Computed values

a-InGaZnO$_{4}$ model prepared by cooling at 270 K/ps, In atom (neighbours O at 2.04, 2.05, 2.11, 2.20 and 2.36 Å; nearest metal Zn at 3.06 Å; 4.36 Å from the defect) at interstitial H (charge 0; as H on metal; nearest metals Zn at 1.8 Å, In at 2.1 Å, In at 2.7 Å, Ga at 3.2 Å and In at 3.5 Å) / r²SCAN (remark: a learned potential made the glass; the structure isn't a minimum in HSE06; this form is never the stable one in HSE06) / net s spin on the atom (in its PAW sphere) -0.001 electrons / net p spin on the atom (in its PAW sphere) 0.000 electrons / net d spin on the atom (in its PAW sphere) 0.001 electrons
amorphous In-Ga-Zn-O (In:Ga:Zn = 1:1:2), H atom (neighbours Zn at 1.64 Å (which has 3 O), Zn at 1.84 Å (4 O); nearest O at 2.31 and 2.56 Å) at an O vacancy holding one H (charge 0; as H on metal; the missing O was bonded to 1 In, 1 Ga and 2 Zn; nearest metals In at 2.0 Å, In at 2.0 Å, Zn at 2.1 Å, Ga at 2.6 Å and Zn at 3.3 Å) / r²SCAN (remark: a learned potential made the glass; it may ionize in a larger cell; this form is never the stable one in HSE06) / net s spin on the atom (in its PAW sphere) 0.004 electrons
amorphous In-Ga-Zn-O (In:Ga:Zn = 1:2:1), O atom (neighbours Ga at 1.81 Å (which has 4 O), In at 2.18 Å (5 O), In at 2.18 Å (6 O); 2.78 Å from the defect) at an O vacancy (charge +1; the missing O was bonded to 1 In, 1 Ga and 1 Zn; nearest metals In at 1.9 Å, Zn at 2.0 Å, Ga at 2.7 Å, Zn at 3.4 Å and Ga at 3.5 Å) / r²SCAN (remark: a learned potential made the glass; it may ionize in a larger cell; this form is never the stable one in HSE06) / net s spin on the atom (in its PAW sphere) 0.005 electrons / net p spin on the atom (in its PAW sphere) 0.033 electrons
amorphous In-Ga-Zn-O (In:Ga:Zn = 2:1:1), H atom (neighbours Ga at 1.74 Å (which has 4 O), In at 1.89 Å (4 O); nearest O at 2.45 and 2.48 Å; H at 2.11 Å) at an O vacancy holding two H (charge +1; as two H on metals; the missing O was bonded to 1 In, 1 Ga and 2 Zn; nearest metals In at 1.8 Å, Zn at 2.2 Å, Zn at 2.2 Å, Ga at 2.3 Å and Zn at 3.5 Å) / LAK on r²SCAN geometries (remark: a learned potential made the glass; the structure isn't a minimum in HSE06; this form is never the stable one in HSE06) / net s spin on the atom (in its PAW sphere) 0.096 electrons
amorphous In-Zn oxide (In:Zn = 5:1), In atom (neighbours O at 2.04, 2.08, 2.08 and 2.17 Å; nearest metal Zn at 3.04 Å; 2.03 Å from the defect) at an O vacancy (charge +1; the missing O was bonded to 3 In; nearest metals In at 1.8 Å, In at 2.0 Å, In at 2.2 Å, In at 3.6 Å and In at 3.6 Å) / r²SCAN (remark: a learned potential made the glass; this form is never the stable one in HSE06) / net s spin on the atom (in its PAW sphere) 0.007 electrons / net p spin on the atom (in its PAW sphere) 0.011 electrons / net d spin on the atom (in its PAW sphere) 0.012 electrons
amorphous In-Ga-Zn-O (In:Ga:Zn = 1:3:6), Zn atom (neighbours O at 1.89, 2.06 and 2.07 Å; nearest metal Zn at 2.64 Å; 1.95 Å from the defect) with the most spin in its sphere at an O vacancy (charge +1; the missing O was bonded to 4 Zn; nearest metals Zn at 1.9 Å, Zn at 2.0 Å, Zn at 2.8 Å, Zn at 2.9 Å and Zn at 3.2 Å) / r²SCAN (remark: a learned potential made the glass; this form is never the stable one in HSE06) / net s spin on the atom (in its PAW sphere) 0.083 electrons / net p spin on the atom (in its PAW sphere) 0.060 electrons / net d spin on the atom (in its PAW sphere) 0.002 electrons
amorphous Ga-Zn oxide (Ga:Zn = 1:1), Ga atom (neighbours O at 1.85, 1.87 and 1.90 Å; nearest metal Zn at 2.98 Å; 1.88 Å from the defect) with the most spin in its sphere at an O vacancy (charge +1; the missing O was bonded to 3 Ga; nearest metals Ga at 1.9 Å, Ga at 2.3 Å, Zn at 2.8 Å, Ga at 3.0 Å and Zn at 3.4 Å) / r²SCAN (remark: a learned potential made the glass; this form is never the stable one in HSE06) / net s spin on the atom (in its PAW sphere) 0.143 electrons / net p spin on the atom (in its PAW sphere) 0.117 electrons / net d spin on the atom (in its PAW sphere) 0.003 electrons
amorphous In-Ga-Zn-O (In:Ga:Zn = 1:4:1), Ga atom (neighbours O at 1.85, 1.86 and 1.88 Å; nearest metal Ga at 2.92 Å; 1.64 Å from the defect) with the most spin in its sphere at an O vacancy (charge +1; the missing O was bonded to 3 Ga; nearest metals Ga at 1.6 Å, Ga at 1.8 Å, Ga at 2.4 Å, Ga at 3.6 Å and Ga at 3.7 Å) / LAK on r²SCAN geometries (remark: a learned potential made the glass; this form is never the stable one in HSE06) / net s spin on the atom (in its PAW sphere) 0.070 electrons / net p spin on the atom (in its PAW sphere) 0.085 electrons / net d spin on the atom (in its PAW sphere) 0.012 electrons
amorphous In-Ga-Zn-O (In:Ga:Zn = 3:2:1), In atom (neighbours O at 2.08, 2.15, 2.21, 2.21 and 2.26 Å; nearest metal Zn at 3.33 Å; 5.16 Å from the defect) at an O vacancy (charge +1; the missing O was bonded to 2 In, 1 Ga and 1 Zn; nearest metals Ga at 2.0 Å, Zn at 2.5 Å, In at 2.7 Å, In at 3.1 Å and In at 3.6 Å) / LAK on r²SCAN geometries (remark: a learned potential made the glass; it may ionize in a larger cell; this form is never the stable one in HSE06) / net s spin on the atom (in its PAW sphere) 0.011 electrons / net p spin on the atom (in its PAW sphere) 0.005 electrons / net d spin on the atom (in its PAW sphere) 0.001 electrons